First-principles data

At the rev-vdW-DF2 level, Zr(NMe2)4 adsorbed on bare TiN(111), ending in Ti (coverage 0.68 per nm², reacted: split into ZrC8H22N4 (on Ti) and 2 × H (on Ti), 2 C-H bonds opened) (remark: the same calculation in r2SCAN+rVV10 missed its lab check; other products may be lower) shows an energy of reactive adsorption from the gas phase, negative for exothermic adsorption of -7.90 eV.
According to RPBE, a single Mn adatom at a close-packed step of Ir(100) (remark: the same calculation in r2SCAN+rVV10 missed its lab check on metal adatoms) has a step-foot adsorption energy, E_ads = E(slab+atom) − E(slab) − E(atom) of -4.292 eV.
At the optB88-vdW on rev-vdW-DF2 geometries level, an ordered monolayer of the sulfonic acid C8H18O3S (R-SO3H → RSO3* + ½ H2, R = octyl) on clean Ni(111) (3.85 molecules per nm², 1 per cell) (remark: this kind of calculation missed its lab check; such changes were mostly too negative; noisy by about 0.05 eV) shows a work function shift ΔΦ on coating of -0.36 eV.
At the ωB97X-D3(BJ) level, an intermediate of the gas-phase ligand exchange MoH2(EtCp)2 + AlH3 → MoH3(EtCp) + AlH2(EtCp) (singlet, with both the old and the new bonds) shows a Mo-C internuclear distance for the bond broken in going from reactants to products of 2.24 angstrom, a Mayer bond order (MBO) of the Mo–C bond cleaved during the reaction of 2.46, an Al-H internuclear distance for the bond broken in going from reactants to products of 1.76 angstrom, a Mayer bond order (MBO) of the Al–H bond cleaved during the reaction of 0.33, a d(Mo–H) for the bond formed by the reaction of 1.73 angstrom and a Mayer bond order (MBO) of the Mo–H bond created during the reaction of 0.62.
At the HSE06-D3(BJ)//r2SCAN+rVV10 with a ωB97M-V cluster correction level, the reaction SiHCl3(g) → SiHCl2* + Cl* (dissociative adsorption; SiHCl2 goes to the Ge atom and Cl to the B atom) at the two atoms of one dimer (bare Ge and bare B) on Ge(001)-(2×1):H surface, apart from the reacting sites (2.56 nm² cell) (remark: r2SCAN+rVV10 missed its lab check on barriers) shows a transition-state energy relative to the adsorbed state of 0.62 eV, an ETS relative to separated reactants of 0.10 eV and an overall energy barrier (largest rise from any state to a later one) of 0.62 eV.
According to DFT (r2SCAN), substitutional O on the C site complexed with substitutional S on the C site in 4H-SiC (4H polytype, charge 0, C1 symmetry, local vibrational mode: the only one, an asymmetric Si-O-Si stretch) (remark: the structure may be metastable in r2SCAN) has a mode kinetic energy fraction on the defect O of 0.66, a fraction of the mode's kinetic energy on a Si atom 1.62 Å from the defect's O atom of 0.11, a fractional contribution to the mode kinetic energy from a C atom in the neighbourhood of the defect of 0.11, a fraction of the mode's kinetic energy on a Si atom 1.68 Å from the defect's O atom of 0.07 and a polar angle θ of the displacement relative to c (defect O) of 52 degrees.
At the harmonic transition-state theory on optB88-vdW//rev-vdW-DF2 level, H2(ad) → 2 H(ad) on Rh(211) (EtCp precoverage: 2.2 nm⁻²) (1.78 nm² cell) (remark: the same calculation in rev-vdW-DF2 missed its lab check on clean surfaces' barriers; it may split as it lands; the layer rearranges into a higher form than its reference, and a lower one may exist; the search may have missed a lower arrangement of the layer) shows a log10(k1/s⁻¹), forward step, T = 200 °C of 10.9, a log10(k1/s⁻¹), forward step, T = 300 °C of 11.0 and a log10(k1/s⁻¹), forward step, T = 400 °C of 11.0.
At the PBEsol on HSE06 geometries level, substitutional N on the O site complexed with substitutional Sr on the Hf site in HfZrO4 in Pc, monoclinic (polar orthorhombic phase, Hf and Zr in alternate (001) planes, charge +2, spin 1/2, on the O site with 2 Hf and 1 Zr at a mean 2.11 Å, about C1 symmetry, nucleus: Zr with 6 O at 1.99 to 2.48 Å and 1 N at 2.23 Å, 2.23 Å from the atom with the most spin) shows a quadrupolar coupling constant of ⁹¹Zr of 71.5 MHz and a spin-up minus spin-down electron count in the atom's Voronoi cell of 0.022 electrons.